Computed values

gaseous Mn(OH)2, name: dihydroxomanganese | G0W0@ωB97X-D3(BJ)//ωB97X-D3(BJ) (remark: not checked against measurements) | ionisation energy of occupied level 1, counted from the highest, degenerate levels grouped 10.0 eV | ionisation energy of occupied level 2, counted from the highest, degenerate levels grouped 10.5 eV | ionisation energy of occupied level 3, counted from the highest, degenerate levels grouped 11.0 eV | ionisation energy of occupied level 4, counted from the highest, degenerate levels grouped 11.3 eV | ionisation energy of occupied level 5, counted from the highest, degenerate levels grouped 11.7 eV | ionisation energy of occupied level 6, counted from the highest, degenerate levels grouped 12.1 eV
W in Pm-3n, Sb migration by the vacancy mechanism, on W's site, paired with a vacancy of W | RPBE on r²SCAN geometries (remark: the same calculation in r2SCAN missed its lab check on differences between solutes) | diffusion activation energy at the equilibrium vacancy concentration 5.80 eV | extrinsic diffusion activation energy (fixed vacancy concentration) 2.33 eV
α-cristobalite SiO2(101) surface with 4.9 single silanol groups per nm², Bi atom (in C6H18BiClSbSi2; bonded to Cl and Sb, and to O of the surface) of the adsorbed product of the step O-BiCl2* + Sb(SiMe3)3 → O-BiCl(Sb(SiMe3)2)* + SiMe3Cl (earlier: BiCl3 binds at O-H and loses Cl as HCl), areal coverage of 0.61 per square nanometer | PBEsol ΔSCF on r²SCAN+rVV10 geometries (remark: not checked against measurements; the product may have lower forms; less sure, as electrons probably drifted into a level that the hole pulls down) | bismuth 4f7/2 core-electron binding energy shift (ΔCEBE) from Bi bonded to 3 Cl in gaseous BiCl3 -2.18 eV
Ti2AlN in P63/mmc, Cr migration by the interstitial mechanism | PBEsol on r²SCAN geometries | magnetic moment of the chromium atom in the minimum-energy configuration 1.26 Bohr magnetons
(0001)-oriented wurtzite-type Ga0.67Sc0.33N between Zr-terminated ZrB2(0001) electrodes at zero bias, 8 cation planes thick, ordered alloy with zigzag chains of the rarer cation, AlB2-type ZrB2 strained to fit the film, single domain, planes counted from the interface that the polarization points away from | r²SCAN+rVV10 (remark: not checked against measurements; an interface reacted) | avg. cation Bader charge, cation plane no. 7 1.30 e | avg. cation Bader charge, cation plane no. 8 0.69 e
P/N co-substituted anatase TiO2 with 1 P on the Ti sublattice and 1 N on the O sublattice per 16 f.u., energetically preferred among sampled configurations, mechanically free, P1 structure | r²SCAN+rVV10 (remark: not checked against measurements) | effective number of neighbours coordinating phosphorus 4 | max. P displacement from ideal site 0.48 Å | max. O displacement from ideal site 0.62 Å | max. N displacement from ideal site 0.40 Å
non-crystalline In-Zn oxide of metal composition In:Zn = 1:3, In atom (bonded to 6 O; 3.78 Å from the defect) at an O vacancy (charge +2; the missing O was bonded to 1 In and 3 Zn; nearest metals Zn at 2.2 Å, Zn at 2.4 Å, Zn at 2.4 Å, In at 2.6 Å and Zn at 3.1 Å) | HSE06 on r²SCAN geometries (remark: such values missed their lab check, which had only other elements; a learned potential made the glass) | ¹¹⁵In quadrupole coupling C_Q (eQV_zz/h) 217 MHz
AlN:Y (33.3 cat%), layered hexagonal structure with the layers fixed flat, epitaxial constraint: wurtzite-phase (0001), biaxial strain +1%, single quasirandom configuration, Al32Y16N48 | DFT-LDA (remark: not checked against measurements) | a-axis length 3.358 Å | lattice constant c 4.701 Å
zirconium disilicide in #63, Si randomly substituted for Zr, 11.8 defects per 100 lattice sites, i.e. 35% of the Zr sublattice | GGA-PBEsol (remark: the lattice partly rebuilt itself on relaxing; not fully relaxed) | DOS at EF 0.31 states/(eV atom)
non-crystalline In-Ga oxide of metal composition In:Ga = 2:1, O atom (bonded to 2 In and 1 Ga at 1.81 to 2.12 Å), pristine, quenched model 7 | r²SCAN (remark: such values missed their lab check; a learned potential made the glass) | ¹⁷O quadrupole coupling C_Q (eQV_zz/h) 5.39 MHz | electric-field-gradient (EFG) asymmetry η 0.09
formation of Si(OH)(OSiH3)2(OP(O)(OH)2) and CH4 from Si(OH)(CH3)(OSiH3)2 and H3PO4 in water, undissociated solutes at 1 mol L⁻¹ in pure water, no explicit solvent molecules | r²SCAN-D4/SMD//B3LYP-D4 (remark: checked against only a few measurements) | ΔG_rxn at 25 °C -94.0 kJ mol⁻¹
reaction TiF4(g) + Si3H8(g) → TiSi2(s) + SiF4(g) + 4 H2(g) | ωB97M-V with measured sublimation enthalpies and rev-vdW-DF2's formation energy of the solid (remark: this method missed its lab check) | 298 K reaction enthalpy -2.82 eV
periclase (magnesium oxide), Re replacing Mg (Re_Mg), charge: +2 e, spin state: S = 3/2, approximate point group: m-3m (Oh) | r²SCAN on HSE06 geometries | total spin-up minus spin-down population of the Mg atoms 0.04 electrons | total spin-up minus spin-down population of the O atoms 0.77 electrons | total spin-up minus spin-down population of the Re atoms 2.19 electrons
surface step HCOOH* + F* → HCOO* + HF* on an Ru(0001) slab carrying 11.8 preadsorbed F atoms per nm², slab area 1.02 × 10⁻¹⁴ cm² per cell | r²SCAN+rVV10//rev-vdW-DF2 (remark: the same calculation in rev-vdW-DF2 missed its lab check on clean surfaces' barriers; an adsorbed state may be short-lived; only an estimate, as no saddle converged) | Ea,rev (from separately adsorbed products) 1.21 eV
gaseous c-C5HF7, name: 1,3,3,4,4,5,5-heptafluorocyclopentene | binary-encounter-Bethe (BEB) theory on G0W0 levels//ωB97X-D3(BJ) (remark: not checked against measurements) | kiz (Maxwellian, Te = 2 eV) 5.9e-17 m³/s | kiz (Maxwellian, Te = 3 eV) 8e-16 m³/s | kiz (Maxwellian, Te = 5 eV) 8.4e-15 m³/s | kiz (Maxwellian, Te = 10 eV) 6.5e-14 m³/s
AlH(EtCp) adsorbed on Al-terminated NiAl(100) | RPBE//rev-vdW-DF2 (remark: the same calculation in rev-vdW-DF2 missed its lab check; an adsorbate's ring lies on the surface, and has nearly left its metal; some starts fell apart, so it may be short-lived) | formation energy relative to Al(s), CH4(g) and H2(g) 7.17 eV